| compound | space group | system | method | result |
|---|---|---|---|---|
| Sn2Si3C3 | Pm, #6 | - | r²SCAN | lowest optical phonon at the zone centre (negative if imaginary) 81.64 cm⁻¹ |
| SiBiS3 | P-31m, #162 | - | PET-OMAD-S+D3(BJ) (machine-learned potential) | lowest optical phonon at the zone centre (negative if imaginary) 14.48 cm⁻¹ |
| ZnSbAs | P3m1 | - | GGA-PBEsol | lowest optical phonon at the zone centre (negative if imaginary) 66.62 cm⁻¹ |
| TiIrMgAl | F-43m | - | GGA-PBEsol | lowest optical phonon at the zone centre (negative if imaginary) 174.4 cm⁻¹; mean lattice thermal conductivity at 300 K 10.07 W/(m K); mean lattice thermal conductivity at 300 K with a single isotope of each element 10.20 W/(m K) |
| Co3PtN | Pm-3m | +2% biaxial strain in the (001) plane | r²SCAN | lowest optical phonon at the zone centre (negative if imaginary) 119.7 cm⁻¹ |
| PbLaAgSeTe2 | Cmcm, #63 | - | r²SCAN | lowest optical phonon at the zone centre (negative if imaginary) -31.62 cm⁻¹; mean electronic relative permittivity 11.76; long-wavelength refractive index (mean over directions) 3.430 |
| Ti3N2 | R3m, #160 | - | PET-MAD-S 1.6 (machine-learned potential) | lowest optical phonon at the zone centre (negative if imaginary) 141.3 cm⁻¹ |
| InGaPSb | Pmm2, #25 | under uniaxial strain of +3% in the [100] direction, other dimensions fixed | HSE | lowest optical phonon at the zone centre (negative if imaginary) 39.25 cm⁻¹ |
| Ga2AlB2P5 | R3m, #160 | - | r²SCAN | lowest optical phonon at the zone centre (negative if imaginary) 67.74 cm⁻¹ |
| C5P4 | R3c, #161 | at 1 GPa | r2SCAN+D3(BJ) | lowest optical phonon at the zone centre (negative if imaginary) 40.05 cm⁻¹ |
| dicalcium cuprate | Immm, #71 | - | GGA-PBEsol | lowest optical phonon at the zone centre (negative if imaginary) 163.0 cm⁻¹ |
| YAu2Si2 | I4/mmm | on the lattice of YFe2Si2 | GGA-PBEsol | lowest optical phonon at the zone centre (negative if imaginary) 103.5 cm⁻¹ |
| TlCdFI2 | P21/m, #11 | in the TlCdFBr2 lattice | rVV10 | lowest optical phonon at the zone centre (negative if imaginary) 34.72 cm⁻¹ |
| yttrium sesquiselenide | C2/m, #12 | - | PET-OMat-S (machine-learned potential) | lowest optical phonon at the zone centre (negative if imaginary) 71.93 cm⁻¹ |
| chalcostibite copper antimony disulfide | Pnma, #62 | +2.4% strain applied along the [100] axis | PET-OMat-S (machine-learned potential) | lowest optical phonon at the zone centre (negative if imaginary) 39.75 cm⁻¹ |
| CaIn2O4 | Fd-3m | -2.4% biaxial strain in the (001) plane | HSE | lowest optical phonon at the zone centre (negative if imaginary) 92.03 cm⁻¹ |